Computed values

At the PBEsol on r2SCAN geometries level, amorphous Zr41Si11N48 with one added Ru atom (relaxed from the largest voids, mean over sites) (remark: the same calculation in r2SCAN missed its lab check; a learned potential made the glass; single hops understate the barrier to diffusion) shows a single-hop diffusion barrier, easiest hop of 1.27 eV and a saddle-point solution energy of the lowest-barrier hop vs. bulk Ru of 1.62 eV.
According to RPBE on r2SCAN geometries, an extra Rh atom in amorphous Ti35Al15N50 (relaxed from the largest voids, mean over sites) (remark: the same calculation in r2SCAN missed its lab check; a learned potential made the glass; single hops understate the barrier to diffusion) has a single-hop diffusion barrier, easiest hop of 1.01 eV and a saddle-point solution energy of the lowest-barrier hop vs. bulk Rh of 1.88 eV.
According to PBEsol on r2SCAN geometries, amorphous WN with one added Rh atom (relaxed from the largest voids, mean over sites) (remark: the same calculation in r2SCAN missed its lab check; a learned potential made the glass; the glass settled further at some sites; single hops understate the barrier to diffusion) has a single-hop diffusion barrier, easiest hop of 1.39 eV and a saddle-point solution energy of the lowest-barrier hop vs. bulk Rh of 1.67 eV.
According to RPBE on r2SCAN geometries, amorphous Ta50Si20N30 with one added Mo atom (relaxed from the largest voids, mean over sites) (remark: the same calculation in r2SCAN missed its lab check; a learned potential made the glass; the glass settled further at some sites; a lower path may be missing; single hops understate the barrier to diffusion) has a single-hop diffusion barrier, easiest hop of 1.84 eV and a saddle-point solution energy of the lowest-barrier hop vs. bulk Mo of 2.04 eV.
According to PBEsol on r2SCAN geometries, amorphous W2N with one added Zr atom (relaxed from the largest voids, mean over sites) (remark: the same calculation in r2SCAN missed its lab check; a learned potential made the glass; single hops understate the barrier to diffusion) has a single-hop diffusion barrier, easiest hop of 2.34 eV and a saddle-point solution energy of the lowest-barrier hop vs. bulk Zr of 0.63 eV.
At the DFT (r2SCAN) level, an extra Ru atom in amorphous W39Si23N38 (relaxed from the largest voids, mean over sites) (remark: this method missed its lab check; a learned potential made the glass; the electronic state varies in some hops; the glass settled further at some sites; single hops understate the barrier to diffusion) shows a single-hop diffusion barrier, easiest hop of 1.84 eV and a saddle-point solution energy of the lowest-barrier hop vs. bulk Ru of 2.18 eV.
According to PBEsol on r2SCAN geometries, amorphous TiN with one added Au atom (relaxed from the largest voids, mean over sites) (remark: the same calculation in r2SCAN missed its lab check; a learned potential made the glass; other atoms move most in some hops; some hops don't start from their lowest state; the glass settled further at some sites; single hops understate the barrier to diffusion) has a single-hop diffusion barrier, easiest hop of 2.51 eV and a saddle-point solution energy of the lowest-barrier hop vs. bulk Au of 3.76 eV.
At the RPBE on r2SCAN geometries level, amorphous Ti42C17N41 with one added B atom (relaxed from the largest voids, mean over sites) (remark: the same calculation in r2SCAN missed its lab check; a learned potential made the glass; single hops understate the barrier to diffusion) shows a single-hop diffusion barrier, easiest hop of 1.17 eV and a saddle-point solution energy of the lowest-barrier hop vs. bulk B of 1.10 eV.